We ran r2SCAN+rVV10 on Cd2GeI6 (space group R-3m) and found that its mean Bader charge (Cd) is 0.90 e, its mean Bader charge (Ge) is 0.75 e and its mean Bader charge (I) is -0.42 e.